DFT results

Compound  Symmetry  Case  Theory  Indium-115 quadrupole coupling constant eQV_zz/h [MHz]  Atomic spin population (Voronoi partitioning) [electrons]
InGaZnO4 (IGZO)  P2/m  Zn_Ga, Ga and Zn ordered in rows, charge +1, spin 1, about Cs symmetry, nucleus: In with 6 O at 2.14 to 2.24 Å, 3.28 Å from the atom with the most spin, mean of 2 alike  DD-PBE0 on HSE06 geometries  153  -0.002
bixbyite indium oxide  Ia-3  N_O-N_O, charge +3, spin 1/2, about C1 symmetry, nucleus: In with 5 O at 2.09 to 2.20 Å and 1 N at 2.45 Å, 2.45 Å from the atom with the most spin  DD-PBE0 on HSE06 geometries  251  0.024